ordered ZnS<sub>0.5</sub>Se<sub>0.5</sub> (space group R3m), +2% isotropic strain within the (0001) plane | MACE-MPA-0+D3(BJ) (machine-learned potential) | volume: 21.7 Å³/atom
Cu2HfBr6 (space group R-3) | GGA-PBEsol | mean electron effective mass: 0.78 m_e
TlHBr (space group Immm) | DFT-LDA | calculated band gap: 2.44 eV
NbOBr<sub>2</sub> (space group C2) | rVV10 | volume: 23.2 Å³/atom
LuRhAu<sub>2</sub> intermetallic (space group P4/mmm) | PBEsol+DMFT | largest lasting moment of a d shell in the paramagnet: 0.005 μB | largest instantaneous moment of a d shell: 1.140 μB | mass enhancement of the quasiparticles: 1.015
ordered Na<sub>0.5</sub>Li<sub>0.5</sub>BeSb (space group P-3m1) | GGA-PBEsol (remark: without LO-TO splitting) | highest zone-center phonon frequency: 484 cm-1
SrPbF6 (space group P312), on the lattice of SrSnF6 | GGA-PBEsol | calculated smallest direct gap: 3.932 eV
RbZnAs (space group P-6m2) | MACE-MPA-0 (machine-learned potential) | shear modulus (Hill average): 18.04 GPa | Young's modulus (Hill average): 45.19 GPa | elastic constant C11: 81.45 GPa | elastic constant C12: 31.24 GPa | elastic constant C13: 10.54 GPa | elastic constant C33: 36.63 GPa
NiCoTe<sub>2</sub>O<sub>2</sub> (space group P4mm) | OFR2 | density of states within about 0.4 eV of the Fermi level: 0.581 states/eV per atom | spin polarisation near the Fermi level: 12.81 % | largest spin moment on one atom: 0.680 μB
Cd<sub>2</sub>BeSTe<sub>2</sub> (space group I-4m2) | GGA-PBEsol | mean electron effective mass: 0.13 m_e
silver telluride (Ag<sub>2</sub>Te) (space group Cmcm) | GW (G0W0@r2SCAN) | calculated band gap: 0.65 eV; vs experiment: Ag2Te (P21/c): band gap 0.06 eV (bulk)
LuInC3N6 (space group R3c, No. 161) | GGA-PBEsol | mean electron effective mass: 0.88 m_e
Ti<sub>4</sub>Al<sub>3</sub> intermetallic (space group P6/mmm), shear strain of +4.5% between the [1-100] and [0001] directions | HISS | density of states within about 0.2 eV of the Fermi level: 0.365 states/eV per atom | energy relative to the unstrained cell: 11.22 meV/atom | shear stress: 4.979 GPa
Ca<sub>2</sub>RhCuGa intermetallic (space group Imm2), at 2 gigapascals | r2SCAN meta-GGA | longest distance from Ca to its first shell of neighbours: 3.539 Å | change in volume: -2.861 %
ordered Mg<sub>0.25</sub>Cd<sub>0.75</sub>S (space group P3m1) | HSE06 hybrid DFT | calculated smallest direct gap: 2.522 eV
Al<sub>6</sub>OsFe<sub>2</sub>Ti<sub>2</sub>Hf (space group Cm) | MACE-MPA-0 (machine-learned potential) | shear modulus (Hill average): 43.56 GPa | Young's modulus (Hill average): 120.1 GPa | highest zone-centre vibration of the computed cell: 405.4 cm⁻¹ | energy of mixing from HfTi2Os3Al6 and HfTi2Fe3Al6 in the Imm2 structure: -13.09 meV/atom | Poisson's ratio (Hill average): 0.378 | longitudinal speed of sound in a polycrystal: 5.628 km/s